Simulation summary

CaAgSb [P63mc] / PBEsol / bulk modulus B0: 59 GPa
Ca3Pb6BiSb2 [C2/m] / PET-OMat-S (machine-learned potential) / bulk modulus B0: 34 GPa
RhCuAl3 [I4mm] / PBEsol / bulk modulus B0: 134 GPa
ordered CdSn0.5Si0.5P2 [I-4] / PBEsol / bulk modulus B0: 73 GPa
Bi3InSe3Te3 [R3m] / GFN1-xTB (tight binding) / bulk modulus B0: 38 GPa
Si3GeSn2 [I-4m2] / GFN1-xTB (tight binding) / bulk modulus B0: 71 GPa
Nb5Fe [P4/mmm] / PBEsol / bulk modulus B0: 191 GPa
ScPd4InGa2 [P4/mmm] / HSE06 / bulk modulus B0: 138 GPa
Li2TeI6 [P-31m] / MACE-MPA-0+D3(BJ) (machine-learned potential) / bulk modulus B0: 14 GPa
TaRuP [F-43m] / PET-MAD-S 1.6+D3(BJ) (machine-learned potential) / bulk modulus B0: 228 GPa
Ag2AsS3 [Imm2] / HSE06 (remark: doubtful: it relaxed to a cell whose proportions differ from the given one's by over 8%) / bulk modulus B0: 49 GPa
CaAu2In [Fm-3m] / PBEsol / bulk modulus B0: 77 GPa
MgAg4Zn2Ga [P4/mmm] / PBEsol / bulk modulus B0: 98 GPa
ordered K0.5Na0.5TlSi [P4mm] / PBEsol / bulk modulus B0: 27 GPa
ordered Si0.75Ge0.25Cl2 [Pm] / rVV10 / bulk modulus B0: 13 GPa
ordered Cs0.5K0.5HBr2 [I422] / LDA / bulk modulus B0: 17 GPa
CaCu2Sn2 [C2/m] / PBEsol / bulk modulus B0: 70 GPa
Te5Se [P1] / PET-OMAD-S (machine-learned potential) / bulk modulus B0: 27 GPa
PbMg5Se6 [C2/m] / SevenNet-l3i5 (machine-learned potential) / bulk modulus B0: 58 GPa
HgCu2SiS2Se2 [Fmm2] / PET-OMAD-S (machine-learned potential) / bulk modulus B0: 72 GPa
SrPt2ZnAl [I-4m2] / MACE-MPA-0 (machine-learned potential) / bulk modulus B0: 85 GPa
Co3IrGe4 [Pm] / PET-OMat-S (machine-learned potential) (remark: doubtful: it relaxed to a cell whose proportions differ from the given one's by over 8%) / bulk modulus B0: 154 GPa
Nb6Mo4CoRu [I4/mmm] / PET-OMat-S (machine-learned potential) / bulk modulus B0: 208 GPa
HfFeIrIn [F-43m] / HSE06 / bulk modulus B0: 199 GPa